First-principles data

Compound, Space group, System, Method, Remark, Result
monoclinic gallium oxide, -, "Hᵢ–F(O) center, charge 0, at a 3-fold site of O, C1 symmetry, local vibrational mode: the 3rd highest of 3, a bend or wag of H across its bonds to Ga and Ga", HSE06 at r2SCAN's lattice, -, harmonic vibrational wavenumber 1025 cm^-1
IGZO, P2/m, "Si(Ga)–Si(Ga) center, Ga and Zn ordered in rows, charge +2, Ci but nearly C2h symmetry, local vibrational mode: the highest of 8", PBEsol at r2SCAN's lattice, "its lab check passed, but had no case like this", harmonic vibrational wavenumber 908 cm^-1
amorphous SiO₂ with a surface OH density of 4.1 nm⁻², -, "gain peak (mostly the C-C stretch of CH3 bonded to C) in the infrared difference spectrum (after less before, reacting groups only, field normal to the surface, 20 cm-1 line width) of the step O-H* + Hf(NEtMe)4 → O-Hf(NEtMe)3* + HNEtMe, 1.5 nm² surface cell", r2SCAN+rVV10, "such values missed their lab check in r2SCAN+rVV10; one small patch, and a learned potential made the glass; the product may have lower forms", ω_harm 1044 cm^-1
clean 2×1-reconstructed Si(001) surface, -, "band of the antisymmetric Si-Cl stretch of Cl bonded to Si (one mode per cell) at the reacting site after the step SiCl2(g) → SiCl2* (at the two atoms of one dimer (bare Si and bare Si)), 2.4 nm² surface cell", rev-vdW-DF2, the product may have lower forms, ω_harm 543 cm^-1
gaseous SF2⁻, -, "doublet, anion of: sulfur difluoride", ωB97X-D3(BJ), -, "harmonic frequency ω_1 (of 4 modes, lowest first) 57 cm^-1; harmonic frequency ω_2 (of 4 modes, lowest first) 61 cm^-1; harmonic frequency ω_3 (of 4 modes, lowest first) 443 cm^-1; harmonic frequency ω_4 (of 4 modes, lowest first) 455 cm^-1"
H/Ge(100)-(2×1) at 1 ML coverage (one H on each dimerized Ge), -, "band of the umbrella of CH3 bonded to C (mixed with the wag of CH2 bonded to C and N; 3 modes per cell) at the reacting site after the step Ge-H* + Hf(NEtMe)4 → Ge-Hf(NEtMe)3* + HNEtMe, 1.3 nm² surface cell", DFT-PBEsol, the product may have lower forms, harmonic band position averaged over modes with intensities as weights 1337 cm^-1
monoclinic hafnium oxide, -, "Hᵢ–F(O) center, charge 0, at a 3-fold site of O, C1 symmetry, local vibrational mode: the 2nd highest of 3", HSE06 at r2SCAN's lattice, -, harmonic vibrational wavenumber 1376 cm^-1
clean GaN(10-10), -, "band of the torsion of OH bonded to Ga (one mode per cell) at the reacting site after the step H2O(g) → OH* + H* (at two bonded surface atoms (bare Ga and bare N)), 1.3 nm² surface cell", r2SCAN+rVV10, the product may have lower forms, "ω_harm 438 cm^-1; harmonic freq. (deuterated, H → D) 318 cm^-1"